Computed values

DFT (r2SCAN) gives ReN2 (space group P21/c) a formation energy from the elements of 0.03 eV atom⁻¹. r2SCAN+U gives Ca5Fe3O12 (calcium iron oxide) (space group P-1, #2) an average volume per atom of 11.6 Å³/atom. HSEsol gives CaZn2P2 (space group P-3m1) a calculated Eg (direct) of 1.88 eV, a mass per unit volume of 4.14 g/cc and a ΔE vs. competing phases of -109 meV atom⁻¹. hybrid DFT (HSE06) gives Li4MoTc2O12 (lithium molybdenum technetium oxide) (space group Pnma, #62) a calculated electronic band gap of 3.54 eV. r2SCAN+rVV10 gives intermetallic NaMnBi (space group P4/nmm, #129) a net spin moment of 0.00 μ_B/atom. r2SCAN+U gives ordered Rb0.5Na0.5CrO2 (space group R-3m, #166) a net spin moment of 0.00 μ_B/atom. PBE linear response gives intermetallic Co3Ga (space group Fm-3m, #225) (transition: Curie) a Weiss temperature from linear-response exchange parameters of 1195 K and a magnon band width W_mag (linear-response method) of 856 meV. DFT-PBE gives CoRh2Te4 (space group C2/m) a mass per unit volume of 8.48 g/cc, a ΔE vs. competing phases of 73 meV atom⁻¹, an E_coh of 4.02 eV atom⁻¹ and a total DOS at the Fermi energy of 0.58 per eV per atom. hybrid DFT (HSE06) predicts that As3SeCl (space group P31m, #157) has a calculated Eg (direct) of 1.60 eV. DFT (r2SCAN) gives Li3RhIn2 (space group P-3m1) a mass per unit volume of 5.89 g/cc, a ΔE vs. competing phases of 8 meV atom⁻¹ and a total DOS at the Fermi energy of 0.41 per eV per atom. DFT (r2SCAN) gives Ac2PtSi3 (actinium platinum silicide) (space group P6/mmm, #191) a formation energy from the elements of -1.02 eV atom⁻¹. LDA against the same mixture gives KMoO3 (space group Pm-3m) (compare: mixture) a LDA decomposition energy (compound minus competing-phase mixture) of -99 meV atom⁻¹. hybrid DFT (HSE06) gives LiNbN2 (space group P63/mmc) a calculated Eg (direct) of 2.14 eV. r2SCAN+rVV10 gives K5CuAs2 (potassium copper arsenide) (space group P6_3/mmc, #194) an exothermicity of the O2 uptake reaction of 6.97 eV per molecule and a gravimetric O2 uptake in the first step of 11.7 %. r2SCAN+rVV10 predicts that RbNaCrO4 (rubidium sodium chromium oxide) (space group P6_3, #173) has a net spin moment of 0.00 μ_B/atom. r2SCAN+rVV10 gives MgAgP (magnesium silver phosphide) (space group Fddd, #70) a formation energy from the elements of -0.38 eV atom⁻¹. hybrid DFT (HSE06) predicts that KAgF2 (potassium silver fluoride) (space group P4/mmm, #123) has a calculated electronic band gap of 3.32 eV. DFT (r2SCAN) gives Na2W2O7 (space group Cmc21) a net spin moment of 0.00 μ_B/atom. DFT (r2SCAN) predicts that intermetallic CaIrBe (space group Imma, #74) has an average volume per atom of 15.9 Å³/atom. rev-vdW-DF2 gives Pb3BiO4F (space group P4mm) a net spin moment of 0.00 μ_B/atom. r2SCAN+rVV10 predicts that Na2ReBr6 (space group P42/mnm) has an average volume per atom of 29.4 Å³/atom. DFT (r2SCAN) gives intermetallic V2Rh3Ir3 (space group R-3m, #166) a bulk modulus B0 of 316 GPa. DFT (r2SCAN) predicts that intermetallic TaOs (space group Pm-3m, #221) has a net spin moment of 0.00 μ_B/atom. DFT (r2SCAN) gives TiFeCoAl (space group F-43m) a mass per unit volume of 6.59 g/cc, a ΔE vs. competing phases of -19 meV atom⁻¹ and an E_coh of 4.88 eV atom⁻¹. DFT (r2SCAN) predicts that ordered Sr0.5Ca0.5HfO3 (space group Pmn2_1, #31) has a calculated Eg (direct) of 4.96 eV. r2SCANh predicts that Ba2AlSbO6 (space group P-3m1, #164) has a calculated electronic band gap of 5.22 eV. DFT (r2SCAN) predicts that ordered In0.5Ga0.5Te (space group Cm, #8) has a mass per unit volume of 5.27 g/cc. DFT (r2SCAN) predicts that TbNi2Sb2 (terbium nickel antimonide) (space group P4/nmm, #129) (remark: 4f moments left out) has a net spin moment of 0.00 μ_B/atom. DFT-PBE gives Rb2MnS2 (rubidium manganese sulfide) (space group Ibam, #72) a formation energy from the elements of -1.01 eV atom⁻¹. DFT-PBE gives intermetallic RuIr2Zn (space group P6_3/mmc, #194) (no spin) a formation energy from the elements of -0.08 eV atom⁻¹. DFT (r2SCAN) gives Li5CuO3 (lithium copper oxide) (space group Immm, #71) an average volume per atom of 9.4 Å³/atom. DFT (r2SCAN) predicts that V2H (vanadium hydride) (space group C222, #21) has a formation energy from the elements of -0.19 eV atom⁻¹.